Simulation summary

Task: estimate the r²SCAN result for the 24 In atoms in amorphous InGaZnO4 generated with a cooling rate of 270 K/ps (quenched structure 1, no defects) (remark: not checked against measurements; a learned potential made the glass).
Answer: initial-state In 1s XPS shift (std. dev. over atoms) 0.20 eV, most negative deviation of the initial-state indium 1s binding energy from its mean -0.31 eV and highest initial-state In 1s binding energy minus the mean for the same atoms 0.61 eV